According to DFT-PBE, Mg2CdZn3O6 (magnesium cadmium zinc oxide) [P3m1] (remark: doubtful: it includes the strain energy of another functional's geometry) has a formation energy of -1.72 eV/atom.
According to DFT-PBE, the Li-Cu-Zn compound Li3Cu2Zn3 [P4mm] has a formation energy of -0.10 eV/atom.
According to DFT-PBE, the Fe-Co-Ni compound Fe4Co3Ni [Cmmm] (remark: doubtful: it includes the strain energy of another functional's geometry) has a formation energy of -0.01 eV/atom.
At the PW91 level, ZrHfSiGe [Pmmm] (remark: doubtful: it includes the strain energy of another functional's geometry) shows a formation energy of -0.50 eV/atom.
At the DFT-PBE level, CdSnO3 [C2/m] (remark: doubtful: it includes the strain energy of another functional's geometry) shows a formation energy of -1.19 eV/atom.
According to DFT (LDA), GaAlNP [P3m1] has a formation energy of -0.66 eV/atom.
At the PET-OMat-S (machine-learned potential) level, CaTiAsBr [Pmm2] shows a formation energy of -0.83 eV/atom.
According to DFT-PBE, KLi2AuO2 (potassium lithium gold oxide) [Imm2] has a formation energy of -1.00 eV/atom.